Simulation summary

We ran r2SCAN+rVV10 on wurtzite AlN with Mg on 8.33% of the cation sites and Ti on 8.33% of the cation sites ((0001) film at -1% biaxial strain, one quasi-random Al40Mg4Ti4N48 cell, uniform polarization reversal through the layered hexagonal structure) (remark: this method missed its lab check; real films switch at far lower fields) and found that its intrinsic coercive field from the path's steepest slope (forward) is 35.0 MV/cm and its intrinsic coercive field from the path's steepest slope (backward) is 33.8 MV/cm.